According to r2SCAN, a (221) slab of Rh3ScB (Pm-3m, cubic) has a surface energy of 2.42 J/m2.
According to r2SCAN, a (10-13) slab of VTiB4 (P6/mmm, hexagonal) has a surface energy of 3.12 J/m2.
According to r2SCAN, the (201) surface of PbIn2S4 (Pnma) has a surface energy of 0.45 J/m2.
According to r2SCAN, the (10-11) surface of NiAuSn2 (P-3m1) (no spin) has a surface energy of 1.09 J/m2.
At the r2SCAN level, a (111) slab of Sn2Ni2Gd (P4/nmm, tetragonal) shows a surface energy of 1.27 J/m2.
At the r2SCAN level, a (10-10) slab of InTi3C2 MAX phase shows a surface energy of 2.03 J/m2.
At the r2SCAN level, a (20-1) slab of Cu2Sr4O7 (C2/m, monoclinic) shows a surface energy of 0.68 J/m2.
At the r²SCAN+rVV10 level, a (112) slab of PbGeS2 (Pmc21, orthorhombic) shows a surface energy of 0.49 J/m2.
At the r²SCAN+D4 level, a (40-1) slab of Sb5Se5S2 (C2/m, monoclinic) (remark: perhaps lowered by a distortion) shows a surface energy of 0.18 J/m2.
At the r2SCAN level, a (01-1) slab of Sc6LuLa17O36 (P1, triclinic) (remark: may be polar) shows a surface energy of 1.14 J/m2.
At the r²SCAN+rVV10 level, the (01-12) surface of Cs6BaBr8 (R-3) shows a surface energy of 0.23 J/m2.
According to r2SCAN, a (100) slab of Al6La4O15 (C2/c, monoclinic) has a surface energy of 1.13 J/m2.